Calculated properties

Within DFT-r2SCAN, interstitial H in amorphous Sn-Zn oxide (Sn:Zn = 1:2) (154-atom sample no. 4, Fermi level at the conduction band minimum, against ½H2) (remark: a learned potential made the glass; not checked against measurements) is found to have an E_f at the most stable site (q = +1) of -1.28 eV and a formation energy at the most stable site in charge state -1 (hydride only at charge -1) of 0.96 eV.

A surface O atom (bonded to 2 Zr, and to Si of the adsorbate; level with the adsorbate-free surface's top heavy atom) beside intact adsorbed trisilylamine on bare monoclinic ZrO2(-111) (coverage 0.75 per nm²) was studied in r2SCAN+rVV10 (remark: at best metastable, as a reacted form is lower), where its smallest bonded O–Zr distance equals 2.09 Å, its O-Zr bond length (max) equals 2.20 Å and its oxygen–silicon bond distance to the adsorbate equals 1.72 Å.

Within harmonic transition-state theory on r2SCAN+rVV10//rev-vdW-DF2, the reaction AlH3(N(CH3)3)* → AlH2(N(CH3)3)* + H* on Ru(0001) precovered with 3.1 Me-amd per nm² (1.59 nm² cell, Me-amd: N,N'-dimethylacetamidinate) (remark: the same calculation in rev-vdW-DF2 missed its lab check on clean surfaces' barriers; may be too fast, as any rise to the separated fragments isn't counted) is found to have a 200 °C forward rate constant, log10(k/s⁻¹) of 11.9, a 300 °C forward rate constant, log10(k/s⁻¹) of 12.2, a 400 °C forward rate constant, log10(k/s⁻¹) of 12.5 and a common logarithm of the reaction probability per surface collision from the gas phase at 300 °C, layer blocking not included of 0.0.

In the lab, TiN (Fm-3m) shows a work function of 3.74 eV (approximate value). cubic TiN(112) surface (Fm-3m) (unreconstructed, vicinal to Ti-terminated (111), lowest-energy step-edge termination (PBEsol, midway chemical potentials), least-coordinated atom N with 3 neighbours, 1.3 excess N atoms per period relative to bulk and terraces) was studied in DFT-PBEsol (remark: not checked against measurements), where its work function φ equals 3.90 eV.

Within rev-vdW-DF2, an ordered monolayer of the carboxylic acid C7H5F9O2 (R-COOH → RCOO* + ½ H2, R = 1H,1H,2H,2H-perfluorohexyl) on clean Mo(110) single-crystal surface (remark: not checked against measurements; a small difference, which magnifies errors; at one density or more, a carboxylate has bent over, and binds through its carbon too) is found to have a differential reaction energy per molecule from 2.38 to 2.86 molecules/nm² (negative = favorable) of -2.3 eV and a differential reaction energy per molecule from 2.86 to 3.58 molecules/nm² (negative = favorable) of -2.8 eV.

Within r2SCAN+rVV10, the reaction Te-O + H2O → Te-OH + H-O of one molecule with one Te-O bond in amorphous TeO2 (at one 2.02 Å bond picked as typical, with the attacked Te bonded to 4 O, and the leaving O to 2 Te at an angle of 119° to the bond) (remark: a learned potential made the glass) is found to have a calculated supercell bandgap at the Γ point prior to insertion of the molecule of 3.04 eV and a calculated Γ-point band gap of the supercell in the pre-reaction complex of 3.13 eV.

the reaction Cu(hfac)2* → Cu(hfac)* + hfac* on Al-terminated θ-CuAl2(001) precovered with 21.9 Cu per nm² (1.83 nm² cell, hfac: hexafluoroacetylacetonate) was studied in harmonic transition-state theory on rev-vdW-DF2 (remark: this method missed its lab check on clean surfaces' barriers; the surface itself rearranges; the layer rearranges into a lower form than its reference; it may split as it lands; counts from the reactant's rearranged layer; the layer is metastable; only an estimate, as no saddle converged; may be too fast, as any rise to the separated fragments isn't counted), where its 200 °C forward rate constant, log10(k/s⁻¹) equals 7.5, its 300 °C forward rate constant, log10(k/s⁻¹) equals 8.4 and its 400 °C forward rate constant, log10(k/s⁻¹) equals 8.9.

Within transition-state theory on r2SCAN+rVV10, a single Fe adatom at a densely packed step edge of Ag(100) (remark: this method missed its lab check on barriers; the adatom is metastable, as it's lower once it enters or rearranges the surface) is found to have an adatom jump rate per path on the terrace at 25 °C of 400 s⁻¹, an adatom jump rate per path on the terrace at 100 °C of 40000 s⁻¹, an adatom jump rate per path on the terrace at 250 °C of 7.8e+06 s⁻¹ and an adatom jump rate per path on the terrace at 400 °C of 1.4e+08 s⁻¹.

Within HSE06 ΔSCF on r2SCAN geometries, a Ga atom (neighbours O at 1.84, 1.86, 1.87 and 1.94 Å; nearest metal Ga at 2.97 Å; 2.35 Å from the defect) at interstitial H (charge +1; as a hydroxyl; nearest metals Ga at 2.3 Å, Ga at 2.8 Å, Ga at 2.9 Å, Zn at 2.9 Å and Ga at 3.1 Å) in amorphous Ga-Zn-O with Ga:Zn = 5:1 (remark: not checked against measurements; a learned potential made the glass; without the cell's charged background, about 0.2 eV higher per unit of positive charge) is found to have a core-electron binding energy shift ΔCEBE of Ga 2p from the Ga mean in the defect-free film of 0.46 eV.

Within LAK, F replacing O in a stack of amorphous HfO2 and amorphous SiO2 between TiN(001) electrodes, O excess 1.7 nm⁻² (5.4 Å from the electrode's outer plane at interface 1 (with the amorphous HfO2), in the amorphous HfO2, at a site bonded to 4 Hf, 8.6×10¹³ per cm²) (remark: one site in one model; includes another atom's leaving its site) is found to have a defect charge state in electronic equilibrium with the electrode of 1 e, an electrons donated by the defect to the electrode (Bader) of 0.55 and a charge state of the F atom by Bader charge partitioning of -0.82 e.

Within DFT-r2SCAN, W on Ga's site with added H near the interface of amorphous Al2O3 on amorphous InGa3Zn2O8 (6.4 Å into the amorphous InGa3Zn2O8 from interface 1) (remark: one site in one model; shallow levels aren't counted; includes a wider rearrangement of the stack) is found to have a q for E_VBM ≤ E_F ≤ E_CBM in a-InGa3Zn2O8 of 4 e.

Within ωB97M-V/SMD//B3LYP-D4, the aqueous cleavage of the Si-Ge bond of SiH(GeH3)2-GeH3 (a cluster model of SiGe) by HF2⁻ with NH4⁺ (3 further explicit waters, etchant at 1 mol/L, its parts already together, associative path) (remark: this method missed its lab check; no saddle was found, so a constrained structure stands in for it; in ωB97M-V/SMD it lies below a neighboring minimum, so is no barrier from that side) is found to have a relative Gibbs energy of TS2 (Si-Ge cleavage and H transfer, 25 °C, separated reactants = 0) of 88.7 kJ/mol.

Within LAK with a full core hole on r2SCAN geometries, an O atom (neighbours Zn at 1.88 Å (which has 3 O), Zn at 1.99 Å (4 O), In at 2.25 Å (6 O), In at 2.53 Å (5 O); 2.4 Å from the defect) at an O vacancy (charge +2; the missing O was bonded to 1 Ga and 3 Zn; nearest metals Zn at 2.1 Å, Zn at 2.3 Å, Ga at 2.9 Å, Zn at 2.9 Å and Zn at 3.4 Å) in amorphous In-Ga-Zn-O (In:Ga:Zn = 1:1:2) (broadening width 1 eV, energies corrected to reproduce the experimental peak in ZnO) (remark: such values missed their lab check; a learned potential made the glass) is found to have an E_onset (O K-edge, σ = 0.25 Mb) of 531.57 eV, a normalized first moment of the O K-edge XAS spectrum over 528–548 eV of 538.01 eV, an O K-edge XAS peak position (1st of 3 peaks) of 533.1 eV, an energy of the 2nd of 3 peaks in the O K-edge XANES of 537.3 eV and a position of the 3rd of 3 oxygen K-edge X-ray absorption peaks of 542.2 eV.

wurtzite AlN:Mg,Hf (25 cation% Mg, 25 cation% Hf, dopants filling adjacent basal cation planes sequentially) (unstrained Al24Mg12Hf12N48 supercell) was studied in DFT (LDA), where its static dielectric constant in the c-plane, strain-clamped equals 9.82 and its static relative permittivity ε_r along c at constant strain equals 10.94.

Within DFT-PBEsol, a random distribution of Ar on the Ru sublattice of cubic RuAl (Pm-3m) (defect-to-lattice-site ratio 6.1:100, corresponding to 12% of the ruthenium positions) (remark: many defects may have changed form on relaxing) is found to have an electronic density of states at the Fermi energy, N(E_F) of 0.62 states/(eV atom).

Al(CH3CH(CH2)CH3)Cl2/Ni2Al3(10-11) (Al-terminated) was studied in r2SCAN+rVV10//rev-vdW-DF2 (remark: the same calculation in rev-vdW-DF2 missed its lab check), where its E_ads (negative if bound) equals -2.60 eV and its ΔE_f [Al(s), CH4(g), HCl(g), H2(g) reference] equals -1.96 eV.

The band of the O-H stretch of weakly hydrogen-bonded OH bonded to two Al (the higher in wavenumber of 2 such; one mode per cell) at the reacting site before the step O-SiMe3* + TiCl4 → O-TiCl3* + SiMe3Cl (earlier: SiMe3(NMe2) binds at O-H and loses NMe2 as HNMe2) on hydroxylated α-Al2O3(0001) with a bridging OH density of 15.3 nm⁻² (lateral cell size 1.4 nm²) was studied in DFT-PBEsol (remark: not checked against measurements; rough, from few k-points), where its infrared intensity per cell, sum of the two in-plane polarizations equals 18 km/mol.

Within DFT-r2SCAN, an In dangling bond (backed by two P and one O) with added H near the interface of HfO2 on In-terminated InP(001) (1.0 Å into the InP from interface 2, the lower cation-terminated (001) face of InP against HfO2) (remark: one site in one model; a lower structure may be missing; not checked against measurements) is found to have a ΔE_b (positive if bound) with respect to H_i 6.1 Å deep in the InP, E_F at midgap(InP) of -0.06 eV and a binding energy of H (positive for bound) referenced to the H interstitial 6.1 Å deep in InP, E_F at the conduction-band minimum of InP of 0.90 eV.

An O atom (bonded to 1 Ga and 2 Zn; 3.28 Å from the defect) at an O vacancy with one H 3.5 Å away (charge -1; as H on metal; the missing O was bonded to 1 In and 3 Zn; the metals nearest to the vacant site are In at 1.6 Å, In at 1.8 Å, Zn at 2.0 Å, Zn at 3.6 Å and In at 3.9 Å) in amorphous InGaZnO4 (cooled at 270 K/ps) was studied in DFT-r2SCAN (remark: not checked against measurements; a learned potential made the glass; metals trap two of the electrons, and in HSE06 such forms are almost never as stable as charge +1; includes a lasting rearrangement of the glass; without the cell's charged background, about 0.2 eV higher per unit of positive charge; with the core hole its sign may differ), where its O 1s BE shift (initial state only) vs. mean O BE of the defect-free film equals -0.19 eV and its change in the atom's initial-state O 1s binding energy on introducing the defect equals -0.06 eV.

An O atom (bonded to 3 In; 2.87 Å from the defect) at an O vacancy (charge +2; the missing O was bonded to 4 In; nearest metals In at 2.4 Å, In at 2.5 Å, In at 2.5 Å, In at 2.7 Å and Zn at 3.5 Å) in amorphous In-Zn oxide (In:Zn = 2:1) was studied in DFT-r2SCAN (remark: such values missed their lab check; a learned potential made the glass), where its nuclear quadrupole coupling constant C_Q of ¹⁷O equals 5.54 MHz and its asymmetry η_Q of the quadrupole coupling tensor equals 0.15.

Within r2SCAN molecular dynamics, the recoil ejection of WH from the surface of clean W(110) + 7.1 H/nm² (WH kicked as a unit along the outward surface normal, shared ligands included, 10 W-W, 2 W-H and 2 H-W surface bonds, W 1.07 Å below the topmost atom, 0.85 nm² supercell, T = 0 K, one 11.43 eV recoil trajectory, fragment taken as the kicked atoms with whatever ligands clung to them, less any lost) is found to have a decelerating force on the departing fragment at 16.19 fs of 4.01 eV/Å, a decelerating force on the departing fragment at 31.59 fs of 3.34 eV/Å, a decelerating force on the departing fragment at 50.23 fs of 4.04 eV/Å, a decelerating force on the departing fragment at 71.83 fs of 3.76 eV/Å, a decelerating force on the departing fragment at 95.65 fs of 2.51 eV/Å and a decelerating force on the departing fragment at 127.57 fs of 1.59 eV/Å.

gaseous BCl2(OPh) (name: dichloro(phenoxy)borane) was studied in binary-encounter-Bethe (BEB) theory on G0W0 levels//ωB97X-D3(BJ) (remark: not checked against measurements), where its rate coefficient for ionization by electron impact (Maxwell–Boltzmann distribution, k_BT_e = 2 eV) equals 5.2e-16 m³/s, its rate coefficient for ionization by electron impact (Maxwell–Boltzmann distribution, k_BT_e = 3 eV) equals 4.3e-15 m³/s, its rate coefficient for ionization by electron impact (Maxwell–Boltzmann distribution, k_BT_e = 5 eV) equals 2.9e-14 m³/s and its rate coefficient for ionization by electron impact (Maxwell–Boltzmann distribution, k_BT_e = 10 eV) equals 1.6e-13 m³/s.

Within ωB97M-V//ωB97X-D3(BJ), the gas-phase proton-transfer reaction CrO2Cl2 + HI → CrO2ClI + HCl is found to have an Eckart transmission coefficient for the highest-energy transition state at 100 °C of 1.3, an Eckart transmission coefficient for the highest-energy transition state at 200 °C of 1.2, an Eckart transmission coefficient for the highest-energy transition state at 300 °C of 1.1 and an Eckart transmission coefficient for the highest-energy transition state at 400 °C of 1.1.

MoCl4 adsorbed on Mo/Si-terminated tetragonal MoSi2(110) was studied in detailed balance with unit sticking on r2SCAN+rVV10//rev-vdW-DF2 (remark: the same calculation in rev-vdW-DF2 missed its lab check on binding energies), where its log10 k_des (s⁻¹) at 200 °C equals -34.7, its log10 k_des (s⁻¹) at 300 °C equals -25.4 and its log10 k_des (s⁻¹) at 400 °C equals -19.0.